Calculated properties

Q: What does ωB97M-V//r2SCAN+rVV10 give for the reaction O-H* + Hf(NMe2)4 → O-Hf(NMe2)3* + HNMe2 (Hf(NMe2)4 = tetrakis(dimethylamido)hafnium) at a full inhibitor layer of pivalic acid (bound by tBuCOOH + OH* → C5H9O2* + H2O; 2.8 per nm²), less one molecule per cell, on amorphous SiO2 with 4.1 OH per nm² (1.45 nm² cell) (remark: not checked against measurements; from a constrained structure, not a true saddle; one patch of a glass that a learned potential made; the slab has a lower form; the true top may be higher)?
A: The transition-state energy referenced to the reactants at infinite separation is -0.84 eV and the transition-state energy relative to the adsorbed state is 0.24 eV.